PBEsol gives a silicon substitutional in bcc niobium metal (remark: this method makes the host too soft in shear; this method missed its lab check) a slope of the formation energy with tensile biaxial strain in the (110) plane of 30 meV/% and a slope of the formation energy with tensile strain under uniaxial stress along [100] of 19 meV/%.